- BCl3⁻ formation from gaseous BCl3(PH3) by electron-induced dipolar dissociation with loss of PH3⁺: PBE0-D3(BJ)//ωB97X-D3(BJ) (remark: not checked against measurements) thermochemical threshold energy at 0 K 9.47 eV